monoclinic LaBiIn2Se4 (P2/m, monoclinic) / r²SCAN + spin-orbit coupling / r²SCAN bandgap including SOC 0.00 eV
hexagonal Mg2Al (P-62m, hexagonal) / DFT-r2SCAN (remark: metallic, and in good metals electrons carry most of the heat) / Pugh's ratio B/G 2.13 / longitudinal speed of sound 6.34 km/s / sound velocity vT (shear mode) 3.41 km/s / mean sound velocity vm 3.81 km/s / Debye temperature θD 415 K / minimum lattice thermal conductivity κ_min 0.98 W/(m·K)
tetragonal Cs2PuBr4 (I4/mmm, tetragonal) / r²SCAN+U / formation energy from the elements -1.98 eV per atom
tetragonal Y2Pd3CuGe4 (P-4m2, tetragonal) / DFT-r2SCAN / ε1 at 633 nm -6.7 / imaginary dielectric function ε2(633 nm) 11
MnGa2Br8 (C2/m) / r²SCAN+U+rVV10 / EFG Vzz (Mn) 1.63 ×10²¹ V/m² / Mn quadrupolar asymmetry parameter ηQ 0.41 / Mn quadrupolar coupling constant CQ (absolute value) 13.0 MHz / highest NQR transition frequency for Mn 3.79 MHz / EFG Vzz (Ga) -3.94 ×10²¹ V/m² / Ga quadrupolar asymmetry parameter ηQ 0.62
ScOs3B4 (Cmcm) / DFT-r2SCAN / N(EF) 0.20 per eV per atom
monoclinic Ni6OF11 (Cm, monoclinic) / r²SCAN+U / Ni 3d orbital occupancy per atom 8.1 / occupied Ni 3d band centre relative to the VBM -2.18 eV / O 2p orbital occupancy per atom 4.8 / occupied O 2p band centre relative to the VBM -2.88 eV / F 2p orbital occupancy per atom 5.7 / occupied F 2p band centre relative to the VBM -3.69 eV
Y6RuS4 (Cmcm) / DFT-r2SCAN (remark: metallic, and in good metals electrons carry most of the heat) / Pugh's ratio B/G 1.85 / longitudinal speed of sound 5.35 km/s / sound velocity vT (shear mode) 3.00 km/s / mean sound velocity vm 3.33 km/s / Debye temperature θD 351 K / minimum lattice thermal conductivity κ_min 0.79 W/(m·K)
Hf5Ir2In4 (Pbam) / DFT-r2SCAN / In 5p orbital occupancy per atom 2.3 / occupied In 5p band center relative to the Fermi level -3.38 eV
triclinic PtC10N2H10Cl2 (P-1, triclinic) / r²SCAN+rVV10 / calculated direct band gap with SOC 2.36 eV
tetragonal Sr2Pt3InAl4 (P-4m2, tetragonal) / DFT-r2SCAN / electronic density of states N(EF) with SO coupling 0.48 per eV per atom
La6In2Sb (P-62m) / DFT-r2SCAN / maximum ρλ over the transport axes 81.8 ×10⁻¹⁶ Ω m² / transport spin polarisation 84 %
monoclinic K3NaU2Te6 (C2/m, monoclinic) / r²SCAN+rVV10 / EFG Vzz (Na) 0.15 ×10²¹ V/m² / Na quadrupolar asymmetry parameter ηQ 0.34 / Na quadrupolar coupling constant CQ (absolute value) 0.372 MHz / highest NQR transition frequency for Na 0.189 MHz
monoclinic RbPdF4 (C2/c, monoclinic) / DFT-HSE06 / highest Pd on-site moment magnitude within atom-centered spheres 0.59 Bohr magnetons
hexagonal Na3As (P63cm, hexagonal) / DFT-r2SCAN / distance to the convex hull 0.0 meV per atom / E_coh per atom 2.08 eV per atom / ρ_calc 2.42 g/cc; vs experiment: Na3As (hexagonal, P63/mmc): density = 2.328 g/cm³
tetragonal La2ZnSnBi3 (P-4m2, tetragonal) / r²SCAN+rVV10 / lanthanum 5d density of states at the Fermi energy per eV per lanthanum atom 0.31 / lanthanum 4f density of states at the Fermi energy per eV per lanthanum atom 0.099 / zinc 3d density of states at the Fermi energy per eV per zinc atom 0.009 / tin 5s density of states at the Fermi energy per eV per tin atom 0.073 / tin 5p density of states at the Fermi energy per eV per tin atom 0.58 / bismuth 6s density of states at the Fermi energy per eV per bismuth atom 0.011